crystal & case & method & remark & shortest Mg_ads–Co_surf bond distance [Å] & shortest C_ads–Co_surf bond distance [Å] & shortest H_ads–Co_surf bond distance [Å] & maximum adsorption-induced Mg–C bond length change [Å] & maximum adsorption-induced C–H bond length change [Å] & largest adsorption-induced change in C-C bond length [Å] \\
\hline
MgCp2 adsorbed on bare Co(0001) & coverage 1.19 per nm², intact & r2SCAN+rVV10 & partly dissociated, with a bond stretched by over 18%; at best metastable, as a reacted form is lower in r2SCAN+rVV10 & 2.60 & 2.27 & 1.83 & 1.211 & 0.042 & 0.031 \\